First-principles data

compound, case, method, remark, result
reaction Ru(cymene)(tmm)* → Ru(cymene)* + tmm* on Ru(0001) precovered with 7.5 O per nm², "1.59 nm² cell, cymene: p-cymene, tmm: trimethylenemethane", optB88-vdW//rev-vdW-DF2, "the same calculation in rev-vdW-DF2 missed its lab check on clean surfaces' barriers; the clean surface's value is doubtful; only an estimate, as no saddle converged; it binds differently on the clean surface", "transition-state energy relative to that on the clean surface, both referenced to the gas phase -1.13 eV"
baddeleyite-type hafnium oxide, "Liᵢ-Ti_Hf complex, charge 0, spin 1/2, about C1 symmetry, nucleus: Ti with 7 O at 2.02 to 2.41 Å and 1 Li at 2.31 Å, part of the defect and with the most spin", PBEsol on HSE06 geometries, -, atomic spin population (Voronoi partitioning) 0.805 electrons